Co diffusion along the Σ17 (410)[001] symmetric tilt grain boundary in fcc Cu
functional: r²SCAN
remark: this method missed its lab check
migration barrier of the pair of substitutional Co and a vacancy on Cu sites (along [001]): 0.79 eV
migration barrier of the pair of substitutional Co and a vacancy on Cu sites (along [1-40]): 0.90 eV
migration barrier of the Co interstitial or interstitialcy (along [001]): 0.28 eV

rutile stannic oxide, Au-for-Sn substitution, overall spin moment 1 μB when the defect charge is 0, 2 μB when it is -1
functional: HISS + one-dimensional multiphonon theory with HSE06 coupling
remark: the spin is unsure; depends on where the coupling is taken; such values missed their lab check badly, and real capture can be far faster
direct multiphonon capture cross-section at 300 K (electron capture at charge 0): 7.1e-16 cm²

non-crystalline In–Ga–Zn oxide with [In]:[Ga]:[Zn] = 1:2:1, Ga atom (bonded to 4 O; 3.50 Å from the defect) at an O vacancy holding one H (charge -1; as H on metal; the missing O was bonded to 1 In and 2 Ga; nearest metals Ga at 1.7 Å, Ga at 2.1 Å, Ga at 2.5 Å, In at 3.2 Å and In at 3.4 Å)
functional: LAK on r2SCAN geometries
remark: such values missed their lab check; a learned potential made the glass; metals trap two of the electrons, and in HSE06 such forms are almost never as stable as charge +1; includes a lasting rearrangement of the glass
quadrupole coupling C_Q of ⁷¹Ga: 16.8 MHz

amorphous Ga2O3, O atom (neighbours Ga at 1.81 Å (which has 4 O), Ga at 1.82 Å (4 O), Ga at 1.92 Å (3 O); 3.01 Å from the defect) at an O vacancy (charge 0; the missing O was bonded to 3 Ga; nearest metals Ga at 1.6 Å, Ga at 1.6 Å, Ga at 2.7 Å, Ga at 3.1 Å and Ga at 3.6 Å)
functional: r2SCAN ΔSCF
remark: not checked against measurements; a learned potential made the glass
core-level O 1s binding-energy shift (relative to its element's mean in the defect-free film): 0.01 eV

amorphous In-Zn oxide (In:Zn = 1:2), O atom (bonded to 4 In at 2.15 to 2.20 Å), defect-free, quenched sample 4
functional: r²SCAN
remark: such values missed their lab check; a learned potential made the glass
quadrupole coupling C_Q of ¹⁷O: -0.48 MHz
field-gradient asymmetry η: 0.63

NiCl2(10-14), ligand transfer Cl* + Sn(acac)2 → acac* + SnCl(acac), which hands acac to a top Ni atom (originally bonded to 5 Cl), 1.44 nm² cell
functional: rev-vdW-DF2//r2SCAN+rVV10
remark: r2SCAN+rVV10 missed its lab check on barriers; a lower path may exist; crowded by its periodic images; no saddle was found; the barrier may be largely the molecule's release from another site
activation barrier (from the adsorbed state): 1.14 eV

AlAs (space group F-43m) doped with 3.4×10²⁰ cm⁻³ Ge occupying 1.56% of the Al sublattice, periodic dopants in charge state q = 0, undoped lattice parameters from r2SCAN, w/o SOC
functional: TASK on r2SCAN geometries
remark: not checked against measurements
band velocity relative to the undoped band's (corrected for the array's band folding, conduction band, at the level that one electron per dopant would reach): 0.99
spectral weight kept by the unfolded band (conduction band, at the level that one electron per dopant would reach): 95 %
share of the band on Ge (conduction band, at the level that one electron per dopant would reach): 4.3 %
share of the band on the replaced atom before doping (conduction band, at the level that one electron per dopant would reach): 0.9 %

boron nitride [F-43m, no. 216], complex formed by a Be-for-B substitution and a C-for-N substitution, charge -1, spin 1/2, about C3v symmetry, nucleus: N with 4 B at 1.55 to 1.59 Å, 2.45 Å from the atom with the most spin, mean of 3 alike
functional: HSE06
principal ¹⁴N hyperfine value (smallest in size): 8.47 MHz
principal ¹⁴N hyperfine value (middle in size): 8.53 MHz
principal ¹⁴N hyperfine value (largest in size): 16.8 MHz
core-polarization part of the isotropic ¹⁴N hyperfine coupling: -2.48 MHz

CdMg3Te4 [P-43m, no. 215], interstitial K, ordered phase of the alloy
functional: DD-RSH-CAM
distance from the K atom to its nearest neighbour, Mg (charge +1): 3.08 Å

the reaction Si3H8* → SiH3SiHSiH3* + H* on Si-terminated TaSi2(10-12) precovered with 11.8 Si per nm², 1.53 nm² cell
functional: harmonic transition-state theory on r2SCAN+rVV10//rev-vdW-DF2
remark: the same calculation in rev-vdW-DF2 missed its lab check on clean surfaces' barriers
log10 of the forward rate constant in s⁻¹ (200 °C): 7.9
log10 of the forward rate constant in s⁻¹ (300 °C): 8.6
log10 of the forward rate constant in s⁻¹ (400 °C): 9.1
log10 of the backward rate constant in s⁻¹ (300 °C, per site at unit coverages): -3.8
log10 of the reaction probability per collision from the gas (300 °C): -3.0

third transition state for Si–N bond cleavage by aqueous HF in the silicon nitride cluster model Si(NH2)(OH)2-N(SiH3)2, 3 further explicit waters, etchant at 1 mol/L, associative path; at this point: H transfer
functional: ωB97M-V/SMD//B3LYP-D4
Si-N Wiberg bond order (bond to the leaving group): 0.41
intrinsic atomic orbital charge on the central Si: 1.87 e
intrinsic atomic orbital charge on the leaving N: -1.09 e

the reaction SiH2F2* → SiH2F* + F* on Si-terminated Mo5Si3(110)
functional: harmonic transition-state theory on r2SCAN+rVV10//rev-vdW-DF2
remark: the same calculation in rev-vdW-DF2 missed its lab check on barriers; it probably has a faster way to split
log10 of the forward rate constant in s⁻¹ (200 °C): -2.9
log10 of the forward rate constant in s⁻¹ (300 °C): -0.2
log10 of the forward rate constant in s⁻¹ (400 °C): 1.7
log10 of the backward rate constant in s⁻¹ (300 °C, per site at unit coverages): 0.4
log10 of the reaction probability per collision from the gas (300 °C): -5.0

α-cristobalite SiO2(101) slab with single (Q3) silanols at a coverage of 4.9 nm⁻², surface O atom (bonded to Si, and to Y of the adsorbate; accepting an H bond from O; 0.3 Å below the adsorbate-free surface's top heavy atom) beside the adsorbed product of the step O-H* + Y(MeCp)3 → O-Y(MeCp)2* + MeCpH, 0.61 nm⁻² coverage
functional: r2SCAN on r2SCAN+rVV10 geometries
remark: the product may have lower forms
Bader charge of O (ground state): -1.55 e
Bader charge of O (with the core hole, counting its charge): -0.87 e

hexagonal lanthanum(III) oxide, complex formed by a Ca-for-La substitution and a La vacancy defect, most stable configuration on the diffusion path
functional: r²SCAN
remark: the pair may not be bound; a rival form or path lies close; not checked against measurements
lowest principal value of the elastic dipole (positive if it expands the crystal) (charge -4, Fermi level at the valence band top): 0.9 eV
middle principal value of the elastic dipole (positive if it expands the crystal) (charge -4, Fermi level at the valence band top): 11.8 eV
highest principal value of the elastic dipole (positive if it expands the crystal) (charge -4, Fermi level at the valence band top): 12.3 eV

TiB2 [P6/mmm], Os migration by the interstitial mechanism
functional: RPBE on r2SCAN geometries
remark: not checked against measurements
migration barrier (within the (001) plane): 1.20 eV
migration barrier (in all three dimensions): 2.22 eV
energy of the true interstitial above the lowest form, where it takes a host atom's site: 0.78 eV
migration barrier as a true interstitial, never resting on a host atom's site: 0.42 eV

gold [Fm-3m, no. 225], Y solute substituting for Au at the 60° dislocation with Burgers vector 1/2⟨110⟩, Burgers vector b = 1/2⟨110⟩, ξ = ⟨110⟩, glide on (111), linear defect density of 1 per 8.7 Å
functional: PBEsol
distance from Y to its nearest atom (at the core): 2.87 Å
Löwdin charge of Y (at the core): -0.21 e
distance of its best site from the core's centre: 3.8 Å
excess Voronoi volume of its best site in the clean core: 4.7 %